First-principles data

Rb₂Cu₉S₆ [Pmm2] by DFT (r2SCAN) => calculated density 4.91 g/cm³, energy relative to the most stable decomposition products 20 meV per atom, E_coh 3.68 eV per atom, N(EF) 0.22 per eV per atom
Rh₂HfGe [I4/mmm] by DFT (r2SCAN) => magnetic moment 0.0 Bohr magnetons per atom
GaAs:Be ([Be] = 10^18.5 cm⁻³, growth temperature 600 °C, anion share 0.5) by HSE (33% exact exchange) defect energies with PBEsol corrections in mass action (remark: an upper limit) => log10 of the number of compensating elementary charges per cm³ 12
BaP [Fm-3m] by r²SCAN+rVV10 => calculated density 3.96 g/cm³, energy relative to the most stable decomposition products 449 meV per atom, E_coh 3.68 eV per atom, N(EF) 1.45 per eV per atom
Re₃P₇ [Im3̄m] by DFT (r2SCAN) => calculated density 8.81 g/cm³, energy relative to the most stable decomposition products 142 meV per atom, E_coh 4.93 eV per atom, N(EF) 0.47 per eV per atom
lithium aluminum disulfide (LiAlS₂) [P1] by DFT (r2SCAN) => ΔEf -1.4 eV per atom
F–Si pair in polar HfO₂ with F on a 3-fold site for Δμ(O) = −3 eV by VASP (PBEsol, Makov-Payne) => thermal trap depth of the first electron 0.544 eV, optical trap energy of the first electron 2.37 eV, binding energy 0.195 eV
Hf₂As₂S₇ [Pm] by r²SCAN+rVV10 => calculated density 4.38 g/cm³, E_coh 4.72 eV per atom